{"compound": "α-beryllia", "system": "Be-site B (B(Be)), net spin 1 μB at charge -2 and 0 μB at charge -3, in a metastable form at charge -2", "method": "r²SCAN", "remark": "one charge is never the lowest (negative U); this method missed its lab check", "transition level above valence band (-2/-3) [eV]": 7.19, "transition level below conduction band (-2/-3) [eV]": 1.37}
{"compound": "inverse spinel dizinc stannate", "space_group": "P4₁22, tetragonal", "system": "Er-on-Sn substitution", "method": "r²SCAN with HSE06 band edges + a polaron self-interaction correction", "remark": "may be too deep; a charge may not be stable; the host's gap may be too narrow; the carriers probably lie mostly on the host's atoms; this method missed its lab check; 4f levels left out", "transition level above valence band (0/-1) [eV]": 0.94, "transition level below conduction band (0/-1) [eV]": 2.33}
{"compound": "diamond cubic Si", "space_group": "Fd-3m", "system": "C on Si's site next to Te on Si's site, net spin 1 μB at charge +1 and 0 μB at charge 0", "method": "DD-r²SCAN", "transition level above valence band (+1/0) [eV]": 0.53, "transition level below conduction band (+1/0) [eV]": 0.62}
{"compound": "Be interstitial in hydrogenated amorphous silicon nitride (a-SiN:H, 20 at.% H)", "system": "mean over cells' lowest sites", "method": "r²SCAN+rVV10 on r²SCAN geometries", "remark": "not checked against measurements; the glass is a bond-switching model; the guest binds to a flaw of the glass in some cells", "transition level above valence band (+2/0) [eV]": 1.02}
{"compound": "Nb on Mo's site beside P on S's site in free-standing monolayer 2H-MoS2", "method": "HSE", "remark": "depends on the cell's size; such values missed their lab check", "transition level above valence band (+1/0) [eV]": -0.16, "transition level below conduction band (+1/0) [eV]": 2.38, "transition level relative to the vacuum level (+1/0) [eV]": -6.53}
{"compound": "Ga7AlAs8", "space_group": "No. 216", "system": "Al-site Mo (Mo(Al)), an ordered alloy", "method": "r²SCAN with HSE06 band edges", "remark": "spin-orbit coupling matters here, and is left out; less sure for a partly filled d or f shell; a charge may not be stable", "transition level above valence band (+1/0) [eV]": 1.02, "transition level below conduction band (+1/0) [eV]": 0.46, "transition level above valence band (0/-1) [eV]": 1.09, "transition level below conduction band (0/-1) [eV]": 0.39}
{"compound": "beta-gallia", "system": "O-site Se (Se(O)), on the O site with 3 Ga neighbours at a mean 1.91 Å, net spin 0 μB at charge +4 and 1 μB at charge +3, in a metastable form at charge +4", "method": "DD-r²SCAN", "remark": "it has rearranged away from the named sites; one charge is never the lowest (negative U); an unsure charge correction", "transition level above valence band (+4/+3) [eV]": 2.16, "transition level below conduction band (+4/+3) [eV]": 3.38}
{"compound": "Mg3CdTe4", "space_group": "No. 215", "system": "Mg-site Ta (Ta(Mg)), an ordered alloy", "method": "HSE", "remark": "spin-orbit coupling matters here, and is left out; less sure for a partly filled d or f shell; a charge may not be stable; the host's gap may be too narrow", "transition level above valence band (+3/+2) [eV]": 0.20, "transition level below conduction band (+3/+2) [eV]": 2.55, "transition level above valence band (0/-1) [eV]": 2.66, "transition level below conduction band (0/-1) [eV]": 0.09}
{"compound": "cubic cadmium telluride", "system": "Cd-site Ta (Ta(Cd)), net spin 1 μB at charge +2 and 2 μB at charge +1", "method": "HSE", "transition level above valence band (+2/+1) [eV]": 0.48, "transition level below conduction band (+2/+1) [eV]": 1.03}
{"compound": "zircon-type hafnium orthosilicate", "system": "Ta in an interstitial position (Ta(i))", "method": "DD-RSH-CAM", "remark": "a lower state may be missing; spin-orbit coupling matters here, and is left out; less sure for a partly filled d or f shell; an unsure finite-size correction; this method missed its lab check", "transition level above valence band (+5/+4) [eV]": 3.34, "transition level below conduction band (+5/+4) [eV]": 5.55}
{"compound": "zinc-blende ZnSe", "space_group": "F-43m", "system": "vacancy of Se, in its lowest form at each charge", "method": "HSE", "remark": "not checked against measurements", "transition level above valence band (+2/0) [eV]": 1.58, "pressure coefficient of the transition level's height above the valence band (+2/0) [meV/GPa]": -150, "pressure coefficient of the transition level's depth below the conduction band (+2/0) [meV/GPa]": 222}
{"compound": "HZO", "space_group": "No. 7", "system": "complex formed by Hf-site W and H in an interstitial position (W(Hf)–H(i)), net spin 1 μB at charge 0 and 2 μB at charge -1, in a metastable form at charge 0", "method": "HISS", "remark": "this method missed its lab check", "transition level above valence band (0/-1) [eV]": 4.43, "transition level below conduction band (0/-1) [eV]": 2.06}
{"compound": "alpha-Al2O3", "space_group": "R-3c", "system": "Zn on Al's site next to Zn on Al's site, in its lowest form at each charge", "method": "HSEsol", "remark": "the spin is unsure; its two charges lie on unlike sites or axes; not checked against measurements", "transition level above valence band (+1/0) [eV]": 0.61, "pressure coefficient of the transition level's height above the valence band (+1/0) [meV/GPa]": 6, "pressure coefficient of the transition level's depth below the conduction band (+1/0) [meV/GPa]": 44}
{"compound": "4H-silicon carbide", "space_group": "No. 186", "system": "complex formed by Si-site Al and C-site B (Al(Si)–B(C)), in its lowest form at each charge", "method": "DD-r²SCAN", "remark": "its two charges lie on unlike sites or axes; not checked against measurements", "transition level above valence band (+4/0) [eV]": 0.18, "pressure coefficient of the transition level's height above the valence band (+4/0) [meV/GPa]": 12, "pressure coefficient of the transition level's depth below the conduction band (+4/0) [meV/GPa]": -9}
{"compound": "In3AlAs4", "space_group": "No. 215", "system": "In-site Pd (Pd(In)), an ordered alloy", "method": "r²SCAN+rVV10 with HSE06 band edges + a polaron self-interaction correction", "remark": "spin-orbit coupling matters here, and is left out; less sure for a partly filled d or f shell; may be too deep; a charge may not be stable", "transition level above valence band (0/-1) [eV]": 0.64, "transition level below conduction band (0/-1) [eV]": 0.40}
{"compound": "wurtzite AlN", "space_group": "P63mc", "system": "Sb on N's site, net spin 1 μB at charge +5 and 0 μB at charge +4, in a metastable form at charge +4", "method": "r²SCAN", "remark": "one charge is never the lowest (negative U); the spin is unsure; an unsure charge correction; this method missed its lab check", "transition level above valence band (+5/+4) [eV]": 0.29, "transition level below conduction band (+5/+4) [eV]": 4.61}
{"compound": "interstitial Ga atom in densified a-SiO2", "system": "mean over cells' lowest sites", "method": "HSE06 on r²SCAN geometries", "remark": "not checked against measurements; the glass is a bond-switching model", "transition level above valence band (+3/+1) [eV]": 1.71, "transition level above valence band (+1/0) [eV]": 5.72}
{"compound": "extra Rh atom in amorphous SiOₓ with x = 1.75", "system": "mean over cells' lowest sites", "method": "HSE06 on r²SCAN geometries", "remark": "not checked against measurements; the glass is a bond-switching model; charge or spin leaves the guest in some cells; an electronic state is unsure; inside a band", "transition level above valence band (+3/+2) [eV]": -0.62}
{"compound": "wurtzite gallium(III) nitride", "space_group": "No. 186", "system": "complex formed by Ga-site Mg and a N vacancy (Mg(Ga)–V(N)), net spin 0 μB at charge +2 and 1 μB at charge +1", "method": "DD-r²SCAN", "remark": "one charge is never the lowest (negative U)", "transition level above valence band (+2/+1) [eV]": 1.03, "transition level below conduction band (+2/+1) [eV]": 2.66}
{"compound": "rhombohedral lanthanum aluminum oxide", "system": "La-site Sr (Sr(La)), net spin 2 μB at charge +1 and 1 μB at charge 0", "method": "HISS", "remark": "this method missed its lab check", "transition level above valence band (+1/0) [eV]": 0.46, "transition level below conduction band (+1/0) [eV]": 5.70}
{"compound": "F_Te in free-standing monolayer GaTe", "method": "HSE", "remark": "such values missed their lab check", "transition level above valence band (+1/0) [eV]": 1.11, "transition level below conduction band (+1/0) [eV]": 1.06, "transition level relative to the vacuum level (+1/0) [eV]": -4.62, "transition level above valence band (0/-1) [eV]": 1.36, "transition level below conduction band (0/-1) [eV]": 0.82, "transition level relative to the vacuum level (0/-1) [eV]": -4.37}
{"compound": "InAl3P4", "space_group": "P-43m", "system": "interstitial C, an ordered alloy", "method": "HSE", "remark": "a lower state may be missing; the host's gap may be too narrow; this method missed its lab check", "transition level above valence band (+1/0) [eV]": 1.35, "transition level below conduction band (+1/0) [eV]": 1.05, "transition level above valence band (0/-1) [eV]": 1.74, "transition level below conduction band (0/-1) [eV]": 0.66}
{"compound": "3R-indium monoselenide", "system": "Co in an interstitial position (Co(i))", "method": "r²SCAN+rVV10 with HSE06 band edges", "remark": "a lower state may be missing; less sure for a partly filled d or f shell", "transition level above valence band (+1/0) [eV]": 0.87, "transition level below conduction band (+1/0) [eV]": 0.29}
{"compound": "monoclinic hafnium dioxide", "space_group": "No. 14", "system": "complex formed by Hf-site Ta and H in an interstitial position (Ta(Hf)–H(i)), in its lowest form at each charge", "method": "HSE", "remark": "the pair may not be bound; not checked against measurements", "transition level above valence band (+2/0) [eV]": 3.66, "pressure coefficient of the transition level's height above the valence band (+2/0) [meV/GPa]": 1, "pressure coefficient of the transition level's depth below the conduction band (+2/0) [meV/GPa]": -1}
{"compound": "β-silicon nitride", "space_group": "No. 176", "system": "complex formed by Si-site Hf and Si-site P (Hf(Si)–P(Si)), in its lowest form at each charge", "method": "r²SCAN", "remark": "its two charges lie on unlike sites or axes; not checked against measurements", "transition level above valence band (+1/-1) [eV]": 3.08, "pressure coefficient of the transition level's height above the valence band (+1/-1) [meV/GPa]": 12, "pressure coefficient of the transition level's depth below the conduction band (+1/-1) [meV/GPa]": 2}
{"compound": "bixbyite indium sesquioxide", "space_group": "No. 206", "system": "complex formed by an In vacancy and F in an interstitial position (V(In)–F(i)), on the In site with 6 O neighbours at a mean 2.19 Å, net spin 2 μB at charge 0 and 1 μB at charge -1", "method": "HISS", "remark": "the same atoms are lower as another defect; one charge is never the lowest (negative U); this method missed its lab check", "transition level above valence band (0/-1) [eV]": 2.45, "transition level below conduction band (0/-1) [eV]": 1.10}
{"compound": "extra Co atom in amorphous SiOₓ with x = 1.75", "system": "mean over cells' lowest sites", "method": "HSE06 on r²SCAN geometries", "remark": "not checked against measurements; the glass is a bond-switching model", "transition level above valence band (+2/+1) [eV]": 1.24, "transition level above valence band (+1/0) [eV]": 3.36}
{"compound": "substitutional Si on the Ge site in a freestanding puckered GeSe monolayer", "method": "r²SCAN+rVV10", "remark": "such values missed their lab check", "transition level above valence band (+1/0) [eV]": -0.19, "transition level below conduction band (+1/0) [eV]": 1.80, "transition level relative to the vacuum level (+1/0) [eV]": -5.18}
{"compound": "zinc-blende ZnS", "space_group": "F-43m", "system": "interstitial Pt", "method": "G0W0@r²SCAN + r²SCAN relaxation energies", "remark": "a lower state may be missing; spin-orbit coupling matters here, and is left out; less sure for a partly filled d or f shell; the host's gap may be too narrow; not converged with the cell's size; not checked against measurements", "transition level above valence band (+2/+1) [eV]": 0.53, "transition level above valence band (+1/0) [eV]": 1.08}
{"compound": "rutile stannic oxide", "system": "complex formed by Sn-site Nb and a Sn vacancy (Nb(Sn)–V(Sn)), in its lowest form at each charge", "method": "DD-r²SCAN", "remark": "not checked against measurements", "transition level above valence band (-2/-3) [eV]": 2.82, "pressure coefficient of the transition level's height above the valence band (-2/-3) [meV/GPa]": 7, "pressure coefficient of the transition level's depth below the conduction band (-2/-3) [meV/GPa]": 47}
{"compound": "rutile titania", "space_group": "No. 136", "system": "Ti-site Rh (Rh(Ti)), net spin 3 μB at charge +2 and 2 μB at charge +1", "method": "HSE", "remark": "depends on the cell's size; the host itself traps this carrier about as well", "transition level above valence band (+2/+1) [eV]": 0.43, "transition level below conduction band (+2/+1) [eV]": 2.99}
{"compound": "cubic boron nitride", "system": "B-site Co (Co(B)), net spin 2 μB at charge 0 and 3 μB at charge -1", "method": "HISS", "remark": "this method missed its lab check", "transition level above valence band (0/-1) [eV]": 2.31, "transition level below conduction band (0/-1) [eV]": 4.34}